First-principles data

DFT-r2SCAN run on Mg1 N4 W2 in Pnnm, #58 finished: modulus of rigidity (G) = 70 GPa, elastic modulus = 188 GPa
DFT-HSE06 run on F3 Ga1 Rb1 in P4/nmm, #129 finished: calculated band gap = 4.98 eV
DFT (LDA) run on (111)-oriented Ge3 Mo1 Zr4 surface in I4/mcm, #140 finished: E_surf = 2.15 J/m2
DFT-HSE06 run on Ga1 K1 P2 in P2_12_12_1, #19 finished: formation energy per atom = -0.52 eV/atom
r2SCAN+rVV10 run on thallium antimony telluride in R-3m, #166 finished: formation energy per atom = -0.24 eV/atom
DFT-r2SCAN run on C6 Hf2 In1 Sb1 Zr5 in P3m1, #156 finished: density = 8.23 g cm⁻³, cohesive energy (E_coh) = 7.02 eV/atom, density of states at the Fermi level = 0.259 per eV per atom
DFT-HSE06 run on silver trifluoride in P3_221, #154 finished: calculated direct gap E_g^dir = 2.03 eV, calculated E_g^SOC = 1.94 eV
DFT-r2SCAN run on (100)-oriented Ba1 Nd4 Os5 Si15 surface in I4, #79 finished: WF = 4.13 eV
r2SCAN+rVV10 run on Ba3 O6 U1 in R-3, #148 finished: modulus of rigidity (G) = 22 GPa, elastic modulus = 60 GPa
DFT-r2SCAN run on (112)-oriented Ag3 Sc1 surface in I4/mmm, #139 finished: WF = 4.11 eV
DFT-r2SCAN run on C2 Pb1 Ta1 Zr2 in P6_3/mmc, #194 finished: magnetic moment per atom = 0.00 μB/atom
DFT-r2SCAN run on BaTmCuS3 in P21/m finished: density = 5.44 g cm⁻³, formation energy with respect to competing phases = 36 meV per atom
DFT-r2SCAN run on As1 Ge3 Sb2 Ti3 in P4/nmm, #129 finished: density = 6.94 g cm⁻³, formation energy with respect to competing phases = 54 meV per atom, cohesive energy (E_coh) = 4.22 eV/atom, density of states at the Fermi level = 0.39 per eV per atom
DFT-r2SCAN run on (001)-oriented K4 Nb12 O19 surface in I4/mmm, #139 finished: E_surf = 0.24 J/m2
RPBE run on (101)-oriented Ag3 Ga4 Se8 surface in P-4, #81 (remark: relaxed again to a volume 11% larger than its try's) finished: H adsorption energy (RPBE) = -0.87 eV, DFT-RPBE OH adsorption energy = 0.36 eV, difference in adsorption energy (H minus OH) calculated with the RPBE functional = -1.23 eV
DFT-r2SCAN run on L12 TiIr3 in Pm-3m finished: modulus of rigidity (G) = 182 GPa, elastic modulus = 459 GPa
DFT-HSE06 run on SbAsO3 in Cc finished: calculated direct gap E_g^dir = 4.64 eV
DFT-HSE06 run on O8 Te3 Zr1 in Ia-3, #206 finished: calculated band gap = 5.08 eV
r2SCAN+rVV10 run on Bi4 La1 Rb5 Te10 in C2/m, #12 finished: modulus of rigidity (G) = 16 GPa, elastic modulus = 41 GPa
DD-r2SCANH run on rhombohedral aluminum carbide finished: calculated band gap = 2.46 eV; vs experimental value: band gap 2.0 eV (approximate value)
DFT-r2SCAN run on Ga1 Hf2 O8 Ta1 in Imm2, #44 finished: modulus of rigidity (G) = 103 GPa, elastic modulus = 268 GPa
DFT-r2SCAN run on (112)-oriented Hf15 Mg16 N32 Ti1 surface in P-4m2, #115 finished: E_surf = 2.30 J/m2
DFT-r2SCAN run on Zr2Mn3Ge in P63/mmc finished: volume = 16.8 Å3/atom
HSE06 with spin-orbit coupling where it matters, averaged at 300 K, over all directions run on In2 Ra1 Te4 in Cccm, #66, carriers: holes finished: average effective mass of holes with the HSE06 hybrid functional = 0.52 m_e
r2SCAN+rVV10 run on K1 O6 Sn1 Ti1 Y1 in P2_1/c, #14 finished: weighted surface energy γ̄ (Wulff shape) = 0.66 J/m2, proportion of the equilibrium particle surface occupied by the dominant facet type = 68 %, degree of flatness of the equilibrium particle shape = 3.66, equilibrium crystal shape (ECS) elongation = 1.11, Wadell sphericity of the Wulff polyhedron = 0.67, energy of formation for a particle 5 nanometres in size = -2.838 eV/atom
r2SCAN+rVV10 run on Bi2 O8 Sc1 Y1 in P2/c, #13 finished: density = 7.40 g cm⁻³, formation energy with respect to competing phases = 32 meV per atom, cohesive energy (E_coh) = 5.26 eV/atom
DFT-r2SCAN run on Ni5As4S2 in P-3m1, (0001) surface (remark: on (0001), next to S) finished: dissociative adsorption barrier of gas-phase H2S (r2SCAN) = 0.73 eV, H2S dissociation barrier relative to the adsorbed molecule at the r2SCAN level = 0.83 eV, r2SCAN TS energy for H2S dissociation relative to the gas-phase molecule and clean surface = 0.73 eV, r2SCAN energy of H2S fragments coadsorbed on neighboring sites = 0.43 eV
DFT-r2SCAN run on Ni1 V1 in P4/mmm, #123 finished: modulus of rigidity (G) = 92 GPa, elastic modulus = 243 GPa
DFT-r2SCAN run on (001)-oriented B4 Be1 W4 surface in C2/m, #12 finished: WF = 4.49 eV
DD-r2SCANH with spin-orbit coupling run on LiSr3AlAs2Se2 in P2/m finished: calculated band gap = 1.96 eV
r2SCAN+rVV10 run on Rb2 Sc6 Te9 in P-62m, #189 finished: formation energy per atom = -1.44 eV/atom
r2SCAN+rVV10 run on Ni8PtGa18S36 in C2/m, (001) surface finished: E_surf = 0.13 J/m2